First-principles data

1. tetragonal MgZnTe2 (P-4m2, no. 115): r²SCAN+rVV10 shifted to the HSE06 gap ordinary-ray index of refraction at a wavelength of 589 nm 2.69, refractive index along the c axis at 589 nm 2.68
2. rhombohedral Sc7BBr12 (R-3, no. 148): r²SCAN+rVV10 shifted to the HSE06 gap ordinary-ray index of refraction at a wavelength of 589 nm 3.26, refractive index along the c axis at 589 nm 2.05
3. trigonal ZnIn2Se4 (P3m1, no. 156): r²SCAN+rVV10 shifted to the HSE06 gap ordinary-ray index of refraction at a wavelength of 589 nm 3.19, refractive index along the c axis at 589 nm 4.01
4. tetragonal PaNpO6 (I4/mmm, no. 139): r²SCAN shifted to the HSE06 gap ordinary-ray index of refraction at a wavelength of 589 nm 2.15, refractive index along the c axis at 589 nm 2.10
5. Eu(OH)Br·2H2O (P4/nmm): r²SCAN+rVV10 shifted to the HSE06 gap ordinary-ray index of refraction at a wavelength of 589 nm 1.76, refractive index along the c axis at 589 nm 1.74
6. rhombohedral PdO2 (R-3m, no. 166): r²SCAN+rVV10 shifted to the HSE06 gap ordinary-ray index of refraction at a wavelength of 589 nm 3.14, refractive index along the c axis at 589 nm 2.39
7. tetragonal Li8N2Po (I41md, no. 109): r²SCAN shifted to the HSE06 gap ordinary-ray index of refraction at a wavelength of 589 nm 2.62, refractive index along the c axis at 589 nm 2.60
8. triclinic C6H14N2O10 (P-1, no. 2): r²SCAN+rVV10 shifted to the HSE06 gap RI at 589 nm (vibration direction 38° from b) 1.54, index of refraction at 589 nm for light polarized 42° from the c-axis 1.62, refractive index at 589 nm in a direction 35° from the a axis 1.73